DFT results

Na2MgCl4 [Cmmm] / r²SCAN+D4 / lowest optical phonon frequency at Γ (imaginary shown as negative) 89.46 cm⁻¹ / average high-frequency dielectric constant 2.409 / direction-averaged n(0) 1.552 [experimental value: Na2MgCl4 (Pbam): refractive index 1.6 (at 589 nm, greatest principal value)]
Mg6AgSn [P4/mmm] / SevenNet-l3i5 (machine-learned potential) / lowest optical phonon frequency at Γ (imaginary shown as negative) 52.31 cm⁻¹